1. NbV3Cr4Al4 (space group P-3m1), element: Al, hole: whole: r2SCAN, with a whole hole absorption cross-section at the first Al K-edge peak with a full core hole 0.240 Mb